Relaxed structures from a DFT study of the reaction Si-N + CH3OH → Si-OCH3 + H-N of one molecule with one Si-N bond in amorphous SiBCN with 8% H (modelled as Si28B24N54C8H10)

They can include metastable forms, forms that only their symmetry keeps from distorting, and reference structures, such as a clean host or a free molecule. Many lattices were held, and may come from another functional. Learned potentials proposed many of the starting structures, and made any amorphous part.

A cell of the film after the reaction (24 B, 9 C, 14 H, 54 N, 1 O and 28 Si atoms), relaxed in r2SCAN+rVV10:
130
Lattice="10.8707 -0.2289 -0.0519 -0.2231 10.5665 0.1916 -0.0563 0.1841 11.2328" pbc="T T T"
H 8.899 4.299 0.137
C 1.829 8.533 0.154
Si 4.445 9.778 0.249
H 6.839 0.141 0.37
N 10.83 0.137 0.379
Si 5.092 7.051 0.487
N 2.269 1.296 0.692
N 3.284 4.371 0.671
Si 8.467 2.156 0.847
H 2.531 3.702 0.782
N 9.184 3.702 0.915
B 0.869 1.355 1.024
N 6.75 7.365 1.027
N 8.673 9.011 1.044
H 1.427 8.6 1.17
B 9.366 10.318 1.201
Si 5.691 3.023 1.585
N 6.957 1.954 1.718
N 3.957 6.865 1.709
N 9.02 0.806 1.782
N 4.158 10.218 1.914
Si 3.249 0.935 2.06
N 0.562 2.191 2.12
Si 3.95 5.157 2.087
B 9.325 4.316 2.228
Si 7.136 6.005 2.255
Si 7.599 8.503 2.354
C 5.824 4.652 2.5
N 4.338 2.254 2.592
N 8.73 5.537 2.593
Si 7.649 0.87 2.828
N 6.784 9.842 2.99
B 0.488 3.236 3.101
B 0.605 1.156 3.186
Si 3.276 7.219 3.243
N 10.064 3.62 3.261
Si 5.087 9.739 3.274
N 2.828 5.457 3.39
H 0.968 7.545 3.393
C 2.032 0.565 3.477
N 1.832 8.064 3.571
C 7.405 7.246 3.658
N 4.579 8.234 3.884
N 10.457 0.947 4.137
B 8.554 6.145 4.135
N 7.911 1.862 4.236
N 5.285 0.3 4.337
Si 4.771 1.894 4.273
C 1.492 3.221 4.348
B 2.316 1.919 4.371
Si 9.511 2.44 4.351
B 2.502 4.454 4.467
Si 6.261 4.551 4.455
Si 1.603 9.465 4.529
Si 5.891 7.449 4.668
N 5.258 5.885 4.904
N 9.789 6.662 4.892
N 7.855 5.038 5.015
H 10.43 5.876 5.031
N -0.023 9.531 5.172
B 0.107 0.376 5.299
N 3.4 1.828 5.333
C 5.784 2.961 5.337
H 5.161 10.432 5.449
B 7.109 2.074 5.456
N 3.296 4.568 5.633
B 0.668 2.62 5.726
B 4.065 5.814 5.672
N 10.182 2.886 5.892
Si 10.194 7.954 5.958
N 2.551 9.45 5.975
Si 2.839 0.531 6.332
N 6.128 8.096 6.297
C 0.979 1.174 6.42
Si 4.332 3.547 6.516
B 7.975 5.18 6.485
N 7.764 1.474 6.615
B 7.517 7.726 6.651
N 8.673 8.595 6.744
C 3.716 6.813 6.767
N 0.702 7.623 7.003
Si 2.415 8.052 7.038
B 5.064 7.524 7.091
Si 9.103 2.571 7.151
N 8.145 3.994 7.34
N 7.681 6.409 7.261
N 5.254 4.727 7.48
H 0.533 6.728 7.469
N 3.943 0.294 7.664
B 7.21 1.175 7.908
N 3.522 2.87 7.915
B 4.315 5.767 8.118
Si 0.325 0.8 8.156
Si 6.644 4.02 8.191
Si 8.569 9.293 8.356
Si 4.565 1.681 8.511
N 9.917 1.764 8.523
N 5.207 7.12 8.548
N 2.984 8.625 8.643
N 7.976 0.183 8.668
C 6.294 2.217 8.655
N 10.18 9.653 8.72
B 2.702 10.064 8.686
Si 6.989 6.683 8.85
H -0.049 9.09 8.786
B 2.931 3.731 8.942
N 1.801 0.359 9.017
N 3.403 5.084 9.25
B 8.763 1.265 9.339
B 4.205 8.079 9.272
N 7.734 8.143 9.504
H 4.298 0.122 9.57
N 6.988 5.107 9.562
N 2.059 2.977 9.797
N 4.227 0.985 10.143
B 6.713 2.427 10.16
Si 2.463 1.327 10.261
N 8.07 1.988 10.428
H 1.561 3.512 10.499
B 6.024 4.754 10.576
N 4.617 8.414 10.593
B 3.749 5.113 10.666
H 0.956 8.806 10.661
N 5.91 3.381 11.031
N 5.063 5.732 11.004
Si 7.337 8.819 11.089
O 2.682 9.767 11.145
H 0.095 10.442 11.217
H 2.234 7.737 11.25
N 6.155 10.079 11.334
